Computed values

PBEsol+D3 gives TlO (I4/mmm) a formation energy of -0.72 eV/atom.

rVV10 predicts that AlPSnS (P3m1) has an elastic constant C13 of 17.02 GPa, an elastic constant C33 of 33.65 GPa, an elastic constant C44 of 12.29 GPa and a Poisson's ratio (Hill average) of 0.256.

optB88-vdW gives Te (P3_121) (+4.5% shear deformation between [0001] and [1-100]) a lowest optical phonon at the zone centre (negative if imaginary) of 78.68 cm⁻¹.

vdW-DF3-opt1 predicts that AgY2 (I4/mcm) has a lowest optical phonon at the zone centre (negative if imaginary) of 55.47 cm⁻¹.